First-principles data

1. rhombohedral P2ScZr [R-3m, #166]: PET-OMAD-S (machine-learned potential) incompressibility 120 GPa
2. BaPbTi2O6 [Pmm2]: GGA-PBEsol incompressibility 107 GPa